Computed values

We ran rev-vdW-DF2 on a neutral missing Nb atom (V_Nb) in tetragonal Zr₃NbCu₂ (P4/mmm) (24 atoms per supercell) and found that its density of states within about 0.4 eV of the Fermi level is 1.187 states/eV per atom.

When Ge-site Al (Al_Ge) (site 3 of 3) in orthorhombic Ca₂TaPt₃Ge₄ (C222) (1 out of 12) is calculated with r2SCAN, the density of states within about 0.4 eV of the Fermi level is 0.416 states/eV per atom.